Simulation summary

| formula | space group | case | experimental value | theory | result |
|---|---|---|---|---|---|
| Ge5Si2C | Pm | Sb substituting for Ge (site 3 of 5), 1 in 20 | - | r²SCAN | substitution energy E_sub 0.31 eV |
| Pt4Cu | I4/m | (110) surface, 8.6 Å film | - | v2-sregTM | electronic DOS in a window of about ±0.2 eV centered on the Fermi energy 1.389 states/eV per atom |
| La2Ni3PtGe4 | P-4m2 | - | - | HISS | atomic volume 17.3 Å^3/atom |
| CdBe₂Se₃ | Fdd2, #43 | (010) surface, 11.6 Å film | - | HSE06 | IP 6.23 eV |
| Ta2WMoSe8 | P-6m2 | - | - | PBEsol | electronic DOS in a window of about ±0.4 eV centered on the Fermi energy 0.374 states/eV per atom |
| magnesium orthogermanate | Fddd, #70 | neutral magnesium vacancy (VMg), 28-atom cell | Mg2GeO4 (spinel, Fd-3m): optical gap = 5.1 eV (film, spectroscopic ellipsometry) | DD-r2SCANH | theoretical widest gap in the density of states around E_F 4.012 eV; theoretical HOMO-LUMO gap 1.966 eV; total spin moment per cell 2 Bohr magnetons; largest local magnetic moment (spin contribution) 0.582 Bohr magnetons |
| Y4Au2InGa | C2/m | - | - | PBEsol | unit-cell edge length a 8.810 angstrom; unit cell dimension b 5.083 angstrom; cell length c 8.809 angstrom; ρ_calc 8.338 g/cm³; average nearest-neighbor distance ⟨d_NN⟩ 3.047 angstrom; average distance from In to its 14 nearest neighbors 3.308 angstrom |
| Sb₄O₅Br₂ | P2₁/c, #14 | neutral hydrogen interstitial (Hᵢ), 44-atom cell, from the pure elements | - | PBEsol | E_f 1.12 eV |
| Ca4IrCu | C2/c | - | - | PBEsol | atomic volume 26.9 Å^3/atom |
| magnesium silver antimonide | I4̄c2, #120 | - | - | r²SCAN | formation energy per atom -0.26 eV/atom |
| LiNaTeF₆ | P312, #149 | - | - | WC | atomic volume 13.8 Å^3/atom |
| IrRh2Al4 | Cmmm | - | - | LDA | formation energy per atom -0.91 eV/atom |
| Zn₂PdBa | R3m, #160 | (112̄0) surface, 4.4 Å film | - | HSE12s | electronic DOS in a window of about ±0.2 eV centered on the Fermi energy 0.575 states/eV per atom |
| Nb₂TaHf₃C₆ | C2/m, #12 | - | - | HSE12s | electronic DOS in a window of about ±0.4 eV centered on the Fermi energy 0.250 states/eV per atom |
| AgMgBa | I4/mmm, #139 | (100) surface, 7.1 Å film | - | r2SCAN+SOC | electronic DOS in a window of about ±0.2 eV centered on the Fermi energy 0.689 states/eV per atom |
| RhTa | P4/nmm, #129 | (001) surface, 6.0 Å film | - | SevenNet-0 (machine-learned potential) | specific surface energy 2.79 J m-2 |